First-principles data

[r2SCAN molecular dynamics] clean GaAs(110) surface, recoil ejection of As from the surface, kick 25° from the outward normal at a random open azimuth to the As atom, which has 3 As-Ga bonds to the surface and is outermost, 1.35 nm² cell at 0 K, one trajectory after a recoil of 9.215 eV: PE gain (t = 123.11 fs) = 5.62 eV, PE gain (t = 159.6 fs) = 6.09 eV, PE gain (t = 194.37 fs) = 6.36 eV